First-principles data

1. short-circuited V/o-Hf0.5Zr0.5O2/V heterostructure (polar Pca2_1 phase, all layers (111)-oriented), 6 cation planes thick, ordered alloy, bcc V strained to fit the film, abrupt single-domain model, polarization counted from cubic fluorite, at the interface that the polarization points toward: r2SCAN+rVV10 (remark: not checked against measurements; an electrode reconstructed) areal density of contacts from the film's O to the electrode's V 11.0 per nm², shortest length of contacts from the film's O to the electrode's V 1.89 Å, mean length of contacts from the film's O to the electrode's V 2.00 Å, areal density of contacts from the film's Zr to the electrode's V 19.9 per nm², shortest length of contacts from the film's Zr to the electrode's V 2.75 Å, mean length of contacts from the film's Zr to the electrode's V 3.35 Å
2. a shorted capacitor of polar (Pca21) ZrO2 (001) between N-ended VN(111) electrodes, 8 cation planes thick, rock-salt VN strained to fit the film, abrupt single-domain model, polarization counted from cubic fluorite, at the interface that the polarization points away from: r2SCAN+rVV10 (remark: not checked against measurements; the electrode is strained by up to 5.0%; an electrode reconstructed; the film reconstructed here) areal density of contacts from the film's O to the electrode's V 7.5 per nm², shortest length of contacts from the film's O to the electrode's V 1.77 Å, mean length of contacts from the film's O to the electrode's V 1.91 Å, areal density of contacts from the film's Zr to the electrode's N 2.5 per nm², shortest length of contacts from the film's Zr to the electrode's N 2.32 Å, mean length of contacts from the film's Zr to the electrode's N 2.39 Å
3. short-circuited VN(111)/HfO2(001)/VN(111) capacitor with a polar Pca2_1 film and N-terminated electrodes, 8 cation planes thick, rock-salt VN strained to fit the film, abrupt single-domain model, polarization counted from cubic fluorite, at the interface that the polarization points away from: r2SCAN+rVV10 (remark: not checked against measurements; an electrode reconstructed; the film reconstructed here) areal density of contacts from the film's O to the electrode's V 7.6 per nm², shortest length of contacts from the film's O to the electrode's V 1.73 Å, mean length of contacts from the film's O to the electrode's V 1.88 Å, areal density of contacts from the film's Hf to the electrode's N 2.5 per nm², shortest length of contacts from the film's Hf to the electrode's N 2.23 Å, mean length of contacts from the film's Hf to the electrode's N 2.33 Å
4. short-circuited VN(111)/Hf0.5Zr0.5O2(001)/VN(111) capacitor with a polar Pca2_1 film and V-terminated electrodes, 8 cation planes thick, ordered alloy, rock-salt VN strained to fit the film, abrupt single-domain model, polarization counted from cubic fluorite, at the interface that the polarization points toward: r2SCAN+rVV10 (remark: not checked against measurements) areal density of contacts from the film's O to the electrode's V 10.1 per nm², shortest length of contacts from the film's O to the electrode's V 1.97 Å, mean length of contacts from the film's O to the electrode's V 2.05 Å, areal density of contacts from the film's Zr to the electrode's V 12.6 per nm², shortest length of contacts from the film's Zr to the electrode's V 2.73 Å, mean length of contacts from the film's Zr to the electrode's V 3.14 Å
5. a shorted capacitor of tetragonal (P4mm) PbTiO3 (001) between V(001) electrodes, 16 cation planes thick, ending in TiO2 below and PbO above, bcc V strained to fit the film, abrupt single-domain model, polarized toward the top interface, at the interface that the polarization points away from: r2SCAN+rVV10 (remark: not checked against measurements; the electrode is strained by up to 7.9%) areal density of contacts from the film's O to the electrode's V 13.3 per nm², shortest length of contacts from the film's O to the electrode's V 1.89 Å, mean length of contacts from the film's O to the electrode's V 1.89 Å, areal density of contacts from the film's Ti to the electrode's V 26.6 per nm², shortest length of contacts from the film's Ti to the electrode's V 3.03 Å, mean length of contacts from the film's Ti to the electrode's V 3.03 Å